Calculated properties

| formula | case | method | bond length Ir-H [Å] | shortest bond length Ir-Ir [Å] | longest bond length Ir-Ir [Å] |
|---|---|---|---|---|---|
| Ir(111), with a quarter layer of O in fcc hollows (2×2) | surface Ir atom (bonded to H and 9 Ir; 1.2 Å below the adsorbate-free surface's top heavy atom; one of 2 alike) beside intact adsorbed ZrCp(NMe2)3, coverage 0.98 per nm² | r²SCAN+rVV10 | 1.72 | 2.69 | 2.73 |